amorphous InGaZnO4, In atom (with a share of the trapped electrons; neighbours O at 2.11, 2.18, 2.18 and 2.46 Å; nearest metal In at 2.84 Å; 4.25 Å from the defect) at interstitial H (charge -1; as a hydroxyl; nearest metals Zn at 2.4 Å, Zn at 2.5 Å, In at 2.6 Å, Zn at 3.0 Å and Ga at 3.4 Å)
functional: LAK on r²SCAN geometries
remark: such values missed their lab check, which had only other elements; a learned potential made the glass; metals trap two of the electrons, and in HSE06 such forms are almost never as stable as charge +1
quadrupole coupling C_Q of ¹¹⁵In: -235 MHz
field-gradient asymmetry η: 0.44

polar Pca2₁ phase of HfO2 with 3.12 cat.% Sr and compensating vacancies on 1.56% of O sites, uniform switching with polar-spacer interchange, (001) film, ε_biax = -1%, one quasirandom Hf31SrO63 cell
functional: r²SCAN+rVV10
volume per cation site (at the transition state): 32.95 Å³
calculated band gap (at the transition state): 4.47 eV

Zr:HfO2 (monoclinic P21/c, 75% cation substitution, adjacent cation planes ⊥ polar-phase a axis filled in sequence), Zr24Hf8O64 cell at its equilibrium lattice parameters
functional: HSE06 hybrid DFT
calculated band gap (counting any defect levels): 5.30 eV

Br* on Si-terminated TaSi2(10-12) (* = surface-bound atom)
functional: detailed balance with unit sticking on r²SCAN+rVV10//rev-vdW-DF2
remark: the same calculation in rev-vdW-DF2 missed its lab check on binding energies
log10 of the desorption rate constant in s⁻¹ (200 °C): -20.3
log10 of the desorption rate constant in s⁻¹ (300 °C): -14.3
log10 of the desorption rate constant in s⁻¹ (400 °C): -10.1

gas-phase reaction Zn(iPr-amd)2 → Zn(iPr-amd) + iPr-amd, iPr-amd: N,N'-diisopropylacetamidinato
functional: a collision-limit estimate on ωB97M-V//PBE0-D3(BJ)
remark: not checked against measurements
log10 of an upper bound on the high-pressure rate constant in s⁻¹ (200 °C): -20.4
log10 of an upper bound on the high-pressure rate constant in s⁻¹ (300 °C): -13.1
log10 of an upper bound on the high-pressure rate constant in s⁻¹ (400 °C): -7.9

polar orthorhombic (Pca21) ZrO2 with Ti on 6.25% of the cation sites, clamped to the polar phase's (111) plane at -2% biaxial strain, in its own lowest orientation, one quasi-random Zr30Ti2O64 cell
functional: r2SCAN meta-GGA
remark: not checked against measurements
shortest edge of the pseudocubic cell: 5.023 Å
middle edge of the pseudocubic cell: 5.040 Å
longest edge of the pseudocubic cell: 5.233 Å

NH2/H-terminated AlN(10-10) (one NH2 on each surface Al, one H on each surface N), band of the C-H stretch of CH2 bonded to C and N (the 3rd highest in wavenumber of 3 such; 4 modes per cell) at the reacting site after the step N-H* + Hf(NEtMe)4 → N-Hf(NEtMe)3* + HNEtMe, cell covering 0.9 square nanometres
functional: rev-vdW-DF2
remark: not checked against measurements; the product may have lower forms
infrared intensity (per cell, field normal to the surface): 63 km/mol

the reaction MoCp(CO)2(NO)* → MoCp(CO)2* + NO* on Mo(110) precovered with 1.7 (Cp) per nm², 1.75 nm² cell
functional: rev-vdW-DF2
remark: this method missed its lab check on clean surfaces' barriers; an adsorbed state may be short-lived; it may split as it lands; the barrier may be too high, as the path starts above the reactants' lowest state
activation barrier from the adsorbed reactant: 0.67 eV

amorphous TiO2 with 4.1×10¹⁴ OH/cm², reaction [C5H7O2]* + MoO2Cl2 → Cl* + [C5H7O2]MoO2Cl* at a full inhibitor layer of acetylacetone (enol) (bound by Hacac + OH* → C5H7O2* + H2O; 2.0 per nm²), less one molecule per cell,, 1.46 nm² surface unit cell, gas-phase pressure of 10 Pa
functional: transition-state theory on optB88-vdW//r²SCAN+rVV10
remark: not checked against measurements; one patch of a glass that a learned potential made; the product can fall back, so it assumes a further step that takes 1 s; with estimated vibrations
log10 of the net rate per site in s⁻¹, ignoring competing reactions (250 °C): -5.0
log10 of the net rate per site in s⁻¹, ignoring competing reactions (400 °C): -6.8
log10 of the net rate per site in s⁻¹, ignoring competing reactions (550 °C): -8.0

the reaction CH3C* → CH3* + C* on Cu(111)
functional: RPBE//rev-vdW-DF2
activation barrier from the adsorbed reactant: 2.53 eV

amorphous Al2O3 with 7.2×10¹⁴ OH/cm², reaction O-H* + WF6 → O-WF5* + HF, 1.11 nm² surface unit cell, gas-phase pressure of 10 Pa
functional: transition-state theory on HSE06-D3(BJ)//r²SCAN+rVV10
remark: not checked against measurements; one patch of a glass that a learned potential made; other bonds change too; the slab has a lower form
Arrhenius activation energy of desorption of the gaseous product (250 °C): 0.62 eV
log10 of the rate constant of desorption of the gaseous product in s⁻¹ (250 °C): 9.9

one added water molecule (whole or as two hydroxyls) in amorphous In-Ga oxide (In:Ga = 1:5), at a site beside a void where it rests at charge 0 as two hydroxyls, with O bonded to Ga at 1.92 Å, Ga at 2.02 Å, and O bonded to In at 2.18 Å, In at 2.21 Å
functional: DD-PBE0
remark: a learned potential made the glass; not checked against measurements, and a related check on crystals missed; one site in one model
energy as two hydroxyls less that as the whole molecule: -0.88 eV

rutile TiO2 codoped with 2 Ga_Ti and 1 Mo_Ti per 8 f.u., lowest-energy configuration found, relaxed at zero stress, space group Imm2, ideal rutile axes a ≤ b, single domain, clamped, 0 K
functional: r²SCAN+rVV10 with PBEsol's Born charges and ε∞
remark: this method missed its lab check; the cell is polar, so this may be a frozen ferroelectric's response; undoped rutile TiO2 comes out much too soft
mean static permittivity: 73.7
static permittivity along a: 81.7
static permittivity along b: 81.7
static permittivity along c: 57.7

reaction AlH3(N(CH3)3)* → AlH2(N(CH3)3)* + H* on Al-terminated θ-CuAl2(001) precovered with 2.2 dmap per nm², 1.83 nm² cell, dmap: 1-dimethylamino-2-propoxide
functional: harmonic transition-state theory on rev-vdW-DF2
remark: this method missed its lab check on clean surfaces' barriers; the saddle has no imaginary mode on a rigid slab; the surface itself rearranges; may be too fast, as any rise to the separated fragments isn't counted
log10 of the reaction probability per collision from the gas (300 °C, if the layer doesn't block it): -1.9

reaction Ru(cymene)(chd)* → Ru(cyclo[C(CH(CH3)2)CHCHC(CH2)CHCH])(chd)* + H* on Ru(0001) precovered with 3.8 NH per nm², 1.59 nm² cell, chd: 1,3-cyclohexadiene, cymene: p-cymene
functional: rev-vdW-DF2
C-H distance in the transition state (breaking bond): 1.43 Å
magnitude of the transition state's imaginary frequency (rigid slab): 845 cm-1
net Bader charge on the adsorbate in the transition state: -0.24 e
zero-point correction to the forward barrier: -0.23 eV

H-for-O substitution in the amorphous HfO2 layer of an Ru(0001)-electrode stack, d = 1.0 Å from the electrode's outermost plane, interface 1, 3 Hf + 1 Ru coordination, 10.5×10¹³ cm^-2
functional: LAK
remark: one site in one model; the defect moves or rebonds away from this site
number of Bader electrons that the electrode gains from the defect: 0.62
Bader charge of the H atom: -0.43 e